{"formula": "Cmc21 BaZnF4(010) on I41/amd HfSiO4(100)", "xc": "r2SCAN+rVV10 with HSE06 band edges", "valence offset (film less substrate) [eV]": -1.16, "conduction offset (film less substrate) [eV]": -1.28}
{"formula": "Ba2ZnAs2(110)/CuPN2(110) heterostructure", "xc": "r2SCAN+rVV10 with HSE06 band edges", "valence offset (film less substrate) [eV]": 1.01, "conduction offset (film less substrate) [eV]": -1.16}